Simulation summary

At the optB86b-vdW level, a vdW bilayer of GaSe with zero twist angle and AbbA BccB stacking (under +4% biaxial strain, stacking listed bottom to top, anions in uppercase) (remark: not checked against measurements) shows a dipole potential step (upper vacuum relative to lower vacuum) of -13.0 mV, an interlayer shear mode of rigid layers of 14.7 cm⁻¹, a rigid-layer compressional mode frequency of 25.8 cm⁻¹ and a V_top − V_bottom (mean electrostatic potential at each layer's atoms) of -15.1 mV.